DFT results

At the r2SCAN meta-GGA level, GaPd₅Sc₆ (Cmmm) shows an average net Bader charge per Sc atom of 1.58 e, an average net Bader charge per Pd atom of -1.65 e and an average net Bader charge per Ga atom of -1.23 e.
At the r2SCAN meta-GGA level, Ag₂RhY (I4/mmm) shows an average net Bader charge per Y atom of 1.65 e, an average net Bader charge per Rh atom of -0.96 e and an average net Bader charge per Ag atom of -0.35 e.
According to r2SCAN meta-GGA, RuLa₂CaO₆ (P2₁/c) has an average net Bader charge per Ca atom of 1.53 e, an average net Bader charge per La atom of 2.14 e, an average net Bader charge per Ru atom of 1.83 e and an average net Bader charge per O atom of -1.27 e.
According to r2SCAN meta-GGA, RhMnYSi₂ (I4̄m2) has an average net Bader charge per Y atom of 1.72 e, an average net Bader charge per Mn atom of 0.48 e, an average net Bader charge per Rh atom of -1.17 e and an average net Bader charge per Si atom of -0.51 e.
According to r2SCAN meta-GGA, ZnIr₂Ba₃ (P2₁/c) has an average net Bader charge per Ba atom of 1.11 e, an average net Bader charge per Ir atom of -1.50 e and an average net Bader charge per Zn atom of -0.33 e.
According to r2SCAN+rVV10, GaNaFr₂Cl₆ (Fm3̄m) has an average net Bader charge per Fr atom of 0.88 e, an average net Bader charge per Na atom of 0.89 e, an average net Bader charge per Ga atom of 1.71 e and an average net Bader charge per Cl atom of -0.73 e.
At the r2SCAN+rVV10 level, C₂₀H₂₄N₂ (P1̄) shows an average net Bader charge per C atom of 0.09 e, an average net Bader charge per H atom of 0.03 e and an average net Bader charge per N atom of -1.29 e.
At the r2SCAN meta-GGA level, ZnGa6Al (C2/m) shows an average net Bader charge per Zn atom of -0.14 e, an average net Bader charge per Ga atom of -0.12 e and an average net Bader charge per Al atom of 0.87 e.
According to r2SCAN meta-GGA, Sr6Pd2Pt (Pnnm) has an average net Bader charge per Sr atom of 1.07 e, an average net Bader charge per Pd atom of -2.14 e and an average net Bader charge per Pt atom of -2.16 e.
According to r2SCAN+rVV10, Y₆LaTe₈ (Fm3̄m) has an average net Bader charge per La atom of 1.54 e, an average net Bader charge per Y atom of 1.69 e and an average net Bader charge per Te atom of -1.46 e.
At the r2SCAN meta-GGA level, Au₂RhBa₆O (P2₁/c) shows an average net Bader charge per Ba atom of 1.08 e, an average net Bader charge per Rh atom of -1.71 e, an average net Bader charge per Au atom of -1.63 e and an average net Bader charge per O atom of -1.50 e.
At the r2SCAN meta-GGA level, Ce2PtIn8 (P4/mmm) shows an average net Bader charge per Ce atom of 1.21 e, an average net Bader charge per Pt atom of -1.34 e and an average net Bader charge per In atom of -0.14 e.
According to r2SCAN meta-GGA, AlPtMn (P6₃/mmc) has an average net Bader charge per Mn atom of 0.76 e, an average net Bader charge per Pt atom of -2.67 e and an average net Bader charge per Al atom of 1.92 e.
According to r2SCAN meta-GGA, Sr4HfN4 (P-1) has an average net Bader charge per Sr atom of 1.42 e, an average net Bader charge per Hf atom of 2.12 e and an average net Bader charge per N atom of -1.95 e.
According to r2SCAN+rVV10, Cu₁₂Ba₄Rb₆Se₁₃ (Im3̄) has an average net Bader charge per Rb atom of 0.78 e, an average net Bader charge per Ba atom of 1.38 e, an average net Bader charge per Cu atom of 0.31 e and an average net Bader charge per Se atom of -1.07 e.
According to r2SCAN meta-GGA, Ru₄CeSb₁₂ (Im3̄) has an average net Bader charge per Ce atom of 1.56 e, an average net Bader charge per Ru atom of -0.54 e and an average net Bader charge per Sb atom of 0.05 e.
According to r2SCAN+rVV10, Ta₃CrSe₈ (P6̄m2) has an average net Bader charge per Cr atom of 1.16 e, an average net Bader charge per Ta atom of 1.63 e and an average net Bader charge per Se atom of -0.76 e.
According to r2SCAN meta-GGA, Zn₆AuRh₅ (Immm) has an average net Bader charge per Rh atom of -0.48 e, an average net Bader charge per Au atom of -0.56 e and an average net Bader charge per Zn atom of 0.49 e.
At the r2SCAN meta-GGA level, Mg8Ir2Bi (Cm) shows an average net Bader charge per Mg atom of 1.47 e, an average net Bader charge per Ir atom of -4.60 e and an average net Bader charge per Bi atom of -2.56 e.
According to r2SCAN meta-GGA, Ga₃CrTi₄ (I4/mmm) has an average net Bader charge per Ti atom of 1.05 e, an average net Bader charge per Cr atom of -0.71 e and an average net Bader charge per Ga atom of -1.16 e.
At the r2SCAN meta-GGA level, alpha-SrGeO₃ shows an average net Bader charge per Sr atom of 1.67 e, an average net Bader charge per Ge atom of 2.42 e and an average net Bader charge per O atom of -1.36 e.
At the r2SCAN+U+rVV10 level, FeCaKBr₅ (C2/c) shows an average net Bader charge per K atom of 0.87 e, an average net Bader charge per Ca atom of 1.57 e, an average net Bader charge per Fe atom of 1.22 e and an average net Bader charge per Br atom of -0.73 e.
According to r2SCAN meta-GGA, RhPt9Ga2 (P4/mmm) has an average net Bader charge per Rh atom of 0.31 e, an average net Bader charge per Pt atom of -0.26 e and an average net Bader charge per Ga atom of 1.01 e.
According to r2SCAN+U, FeMgBa₂O₆ (Fm3̄m) has an average net Bader charge per Ba atom of 1.58 e, an average net Bader charge per Mg atom of 1.77 e, an average net Bader charge per Fe atom of 1.99 e and an average net Bader charge per O atom of -1.15 e.